Simulation summary

W2N (ditungsten nitride) (I41/amd), Co(N) defect by r²SCAN (remark: not checked against measurements; the host's order may not be its lowest; the ideal crystal is unstable in this method) → dissolution energy of Co with bulk Co and N2 as reference states 4.30 eV